Relaxed structures from a DFT study of interstitial B at the coincidence interface of tetragonal MoSi2(110) with bcc Ta(110)

They can include metastable forms and reference structures, such as a clean host or a free molecule. Learned potentials proposed many of the starting structures, and made any amorphous part.

A slab (BMo36Si72Ta56), relaxed in r2SCAN with the first 32 atoms held:
165
Lattice="-4.5389 7.8367 0 -9.0132 -7.8367 0 0 0 33.63" pbc="T T F"
Ta -7.262 -4.16 13.429
Ta -6.917 -1.425 13.429
Ta -9.532 -0.241 13.429
Ta -9.186 2.494 13.429
Ta -10.166 -5.785 13.518
Ta -9.808 -2.969 13.505
Ta -4.371 -2.615 13.505
Ta -12.436 -1.866 13.518
Ta -1.448 -0.833 13.539
Ta -4.013 0.201 13.518
Ta -12.078 0.949 13.505
Ta -6.64 1.304 13.505
Ta -3.718 3.086 13.539
Ta -6.283 4.119 13.518
Si -9.293 -4.246 15.746
Si -4.886 -1.339 15.746
Si -11.563 -0.327 15.746
Si -7.155 2.58 15.746
Si -7.067 -5.445 15.807
Si -4.843 -4.058 15.807
Mo -7.089 -2.792 15.85
Si -9.337 -1.526 15.807
Si -7.112 -0.139 15.807
Si -2.609 -0.108 15.824
Mo -9.359 1.126 15.85
Si -2.557 2.36 15.824
Si -4.878 3.811 15.824
Si -4.827 6.279 15.824
Mo -9.31 -6.771 15.909
Mo -11.58 -2.852 15.909
Mo -4.868 1.186 15.909
Mo -7.138 5.105 15.909
Ta -8.697 -5.039 6.499
Ta -5.798 -3.35 6.491
Ta -8.382 -2.235 6.491
Ta -2.897 -1.664 6.495
Ta -10.967 -1.121 6.499
Ta -5.483 -0.545 6.499
Ta -8.067 0.568 6.491
Ta -2.583 1.126 6.505
Ta -10.652 1.684 6.491
Ta -5.166 2.254 6.495
Ta -7.752 3.373 6.499
Ta -2.27 3.916 6.495
Ta -4.853 5.044 6.505
Ta -4.54 7.834 6.495
Ta -10.147 -5.874 8.775
Ta -7.248 -4.191 8.76
Ta -9.834 -3.075 8.764
Ta -4.346 -2.51 8.764
Ta -12.416 -1.956 8.775
Ta -6.932 -1.393 8.76
Ta -1.449 -0.833 8.776
Ta -9.517 -0.273 8.76
Ta -4.033 0.29 8.775
Ta -12.103 0.843 8.764
Ta -6.615 1.409 8.764
Ta -9.202 2.525 8.76
Ta -3.718 3.085 8.776
Ta -6.303 4.208 8.775
Ta -8.708 -5.015 11.094
Ta -5.781 -3.349 11.097
Ta -8.398 -2.236 11.097
Ta -2.878 -1.687 11.132
Ta -10.978 -1.096 11.094
Ta -5.471 -0.57 11.094
Ta -0.019 0.021 11.132
Ta -8.051 0.57 11.097
Ta -2.583 1.126 11.113
Ta -10.668 1.683 11.097
Ta -5.148 2.231 11.132
Ta -7.741 3.349 11.094
Ta -2.289 3.939 11.132
Ta -4.853 5.045 11.113
Si -8.206 -6.078 18.087
Mo -10.46 -4.769 18.098
Mo -5.954 -4.751 18.065
Si -8.207 -3.463 18.063
Si -10.476 -2.16 18.085
Si -5.97 -2.122 18.062
Mo -12.73 -0.851 18.096
Mo -8.224 -0.833 18.063
Mo -3.719 -0.816 18.098
Si -10.476 0.456 18.062
Si -5.971 0.494 18.085
Si -1.452 0.475 18.098
Si -8.239 1.798 18.061
Si -3.714 1.777 18.1
Mo -5.988 3.103 18.099
Si -8.243 4.411 18.088
Si -3.722 4.391 18.097
Si -5.985 5.694 18.097
Si -7.068 -5.397 20.341
Si -9.353 -4.106 20.346
Si -4.838 -4.105 20.345
Mo -7.089 -2.792 20.344
Si -9.339 -1.481 20.335
Si -4.826 -1.481 20.349
Si -11.621 -0.186 20.34
Si -7.103 -0.185 20.329
Mo -9.356 1.125 20.341
Si -4.849 6.354 20.338
Mo -9.334 -6.713 20.357
Mo -11.606 -2.794 20.354
Si -2.591 -0.187 20.353
Mo -4.844 1.127 20.359
Si -7.098 2.437 20.352
Si -2.575 2.437 20.354
Si -4.859 3.731 20.356
Mo -7.115 5.044 20.359
Si -8.223 -6.053 22.608
Mo -10.47 -4.752 22.615
Mo -5.955 -4.752 22.612
Si -8.2 -3.451 22.603
Si -10.494 -2.155 22.59
Si -5.965 -2.146 22.613
Mo -12.737 -0.834 22.602
Mo -8.227 -0.834 22.598
Mo -3.707 -0.834 22.615
Si -10.467 0.487 22.586
Si -5.961 0.477 22.614
Si -1.448 0.478 22.619
Si -8.245 1.77 22.632
Si -3.722 1.772 22.622
Mo -5.977 3.084 22.616
Si -8.232 4.396 22.62
Si -3.707 4.398 22.638
Si -5.992 5.691 22.616
Si -9.235 -1.575 24.757
Si -11.728 -0.092 24.758
Mo -9.343 -6.713 24.855
Si -7.065 -5.379 24.924
Si -9.359 -4.125 24.924
Si -4.833 -4.119 24.907
Mo -11.583 -2.784 24.872
Mo -7.082 -2.791 24.853
Si -4.815 -1.48 24.91
Si -7.107 -0.181 24.899
Si -2.598 -0.188 24.911
Mo -9.38 1.116 24.87
Mo -4.849 1.12 24.867
Si -7.091 2.446 24.891
Si -2.579 2.451 24.909
Si -4.861 3.722 24.892
Mo -7.103 5.048 24.867
Si -4.844 6.35 24.901
B -10.482 -0.833 26.161
Mo -12.63 -0.862 27.016
Mo -8.334 -0.806 27.015
Mo -5.976 3.084 27.042
Mo -10.455 -4.812 27.057
Mo -5.969 -4.693 27.055
Mo -3.706 -0.834 27.054
Si -8.247 1.805 27.136
Si -3.704 4.364 27.138
Si -8.23 -6.092 27.173
Si -8.194 -3.412 27.172
Si -6.042 -2.116 27.154
Si -1.37 0.448 27.155
Si -5.959 0.501 27.162
Si -3.745 1.744 27.153
Si -8.207 4.424 27.153
Si -5.993 5.667 27.163
Si -10.552 -2.354 27.591
Si -10.41 0.686 27.592

A slab (BMo36Si72Ta56), relaxed in r2SCAN with the first 32 atoms held:
165
Lattice="-4.5389 7.8367 0 -9.0132 -7.8367 0 0 0 33.63" pbc="T T F"
Ta -7.262 -4.16 13.429
Ta -6.917 -1.425 13.429
Ta -9.532 -0.241 13.429
Ta -9.186 2.494 13.429
Ta -10.166 -5.785 13.518
Ta -9.808 -2.969 13.505
Ta -4.371 -2.615 13.505
Ta -12.436 -1.866 13.518
Ta -1.448 -0.833 13.539
Ta -4.013 0.201 13.518
Ta -12.078 0.949 13.505
Ta -6.64 1.304 13.505
Ta -3.718 3.086 13.539
Ta -6.283 4.119 13.518
Si -9.293 -4.246 15.746
Si -4.886 -1.339 15.746
Si -11.563 -0.327 15.746
Si -7.155 2.58 15.746
Si -7.067 -5.445 15.807
Si -4.843 -4.058 15.807
Mo -7.089 -2.792 15.85
Si -9.337 -1.526 15.807
Si -7.112 -0.139 15.807
Si -2.609 -0.108 15.824
Mo -9.359 1.126 15.85
Si -2.557 2.36 15.824
Si -4.878 3.811 15.824
Si -4.827 6.279 15.824
Mo -9.31 -6.771 15.909
Mo -11.58 -2.852 15.909
Mo -4.868 1.186 15.909
Mo -7.138 5.105 15.909
Ta -8.697 -5.039 6.498
Ta -5.798 -3.35 6.491
Ta -8.382 -2.234 6.491
Ta -2.896 -1.663 6.495
Ta -10.967 -1.12 6.498
Ta -5.483 -0.545 6.498
Ta -8.067 0.569 6.491
Ta -2.583 1.127 6.505
Ta -10.651 1.684 6.491
Ta -5.166 2.255 6.495
Ta -7.752 3.373 6.498
Ta -2.27 3.916 6.495
Ta -4.853 5.045 6.505
Ta -4.539 7.835 6.495
Ta -10.147 -5.874 8.774
Ta -7.247 -4.191 8.76
Ta -9.834 -3.075 8.764
Ta -4.346 -2.509 8.764
Ta -12.416 -1.955 8.774
Ta -6.932 -1.393 8.76
Ta -1.449 -0.833 8.776
Ta -9.517 -0.272 8.76
Ta -4.033 0.29 8.774
Ta -12.103 0.844 8.764
Ta -6.615 1.409 8.764
Ta -9.202 2.525 8.76
Ta -3.718 3.086 8.776
Ta -6.303 4.208 8.774
Ta -8.708 -5.014 11.094
Ta -5.781 -3.348 11.097
Ta -8.399 -2.236 11.097
Ta -2.878 -1.686 11.132
Ta -10.978 -1.096 11.094
Ta -5.471 -0.569 11.094
Ta -0.019 0.021 11.132
Ta -8.05 0.57 11.096
Ta -2.583 1.127 11.113
Ta -10.668 1.683 11.097
Ta -5.148 2.232 11.132
Ta -7.741 3.349 11.094
Ta -2.288 3.939 11.132
Ta -4.853 5.045 11.113
Si -8.206 -6.077 18.088
Mo -10.461 -4.768 18.091
Mo -5.954 -4.751 18.061
Si -8.208 -3.463 18.063
Si -10.476 -2.158 18.088
Si -5.969 -2.12 18.064
Mo -12.731 -0.85 18.093
Mo -8.224 -0.833 18.06
Mo -3.718 -0.816 18.094
Si -10.479 0.455 18.064
Si -5.973 0.493 18.088
Si -1.453 0.475 18.101
Si -8.24 1.798 18.064
Si -3.714 1.777 18.101
Mo -5.988 3.102 18.092
Si -8.241 4.411 18.09
Si -3.722 4.394 18.101
Si -5.984 5.695 18.104
Si -7.071 -5.398 20.34
Si -9.352 -4.103 20.343
Si -4.836 -4.103 20.344
Mo -7.088 -2.791 20.335
Si -9.341 -1.478 20.34
Si -7.107 -0.186 20.34
Mo -9.359 1.127 20.337
Si -7.096 2.44 20.349
Mo -9.336 -6.711 20.351
Mo -11.605 -2.792 20.351
Si -4.824 -1.481 20.351
Si -11.625 -0.187 20.352
Si -2.589 -0.188 20.357
Mo -4.844 1.127 20.352
Si -2.576 2.439 20.351
Si -4.86 3.733 20.356
Mo -7.112 5.044 20.355
Si -4.848 6.356 20.359
Si -8.22 -6.062 22.61
Mo -10.472 -4.75 22.598
Mo -5.956 -4.751 22.595
Si -8.209 -3.438 22.597
Si -10.488 -2.14 22.607
Si -5.967 -2.143 22.605
Mo -12.748 -0.832 22.614
Mo -8.224 -0.831 22.595
Mo -3.703 -0.836 22.61
Si -10.481 0.479 22.603
Si -5.96 0.475 22.613
Si -1.443 0.476 22.625
Si -8.239 1.774 22.602
Si -3.719 1.771 22.615
Mo -5.977 3.084 22.612
Si -8.228 4.398 22.633
Si -3.718 4.4 22.621
Si -5.992 5.69 22.643
Mo -11.595 -2.781 24.835
Mo -7.09 -2.788 24.835
Mo -9.361 1.126 24.837
Mo -4.84 1.112 24.845
Mo -9.332 -6.692 24.857
Si -7.075 -5.393 24.874
Si -9.363 -4.093 24.868
Si -4.845 -4.111 24.879
Si -9.337 -1.472 24.88
Si -4.819 -1.482 24.892
Si -11.629 -0.182 24.878
Si -7.105 -0.187 24.891
Si -2.573 -0.201 24.923
Si -7.09 2.423 24.886
Si -2.586 2.449 24.883
Si -4.86 3.743 24.911
Mo -7.125 5.025 24.888
Si -4.843 6.359 24.979
Mo -5.991 -4.751 27.033
Mo -10.487 -4.698 27.016
Mo -8.224 -0.832 27.039
Mo -5.979 3.055 27.032
Si -8.261 -5.988 27.13
Si -8.219 -3.423 27.084
Si -10.507 -2.125 27.093
Si -5.991 -2.136 27.101
Mo -12.7 -0.806 27.102
Mo -3.637 -0.838 27.077
Si -10.486 0.477 27.095
Si -5.902 0.46 27.129
Si -1.455 0.646 27.143
Si -8.27 1.736 27.113
Si -3.75 1.791 27.113
Si -3.746 4.461 27.118
Si -8.336 4.277 27.159
B -6.63 5.225 27.246
Si -5.91 6.6 28.465
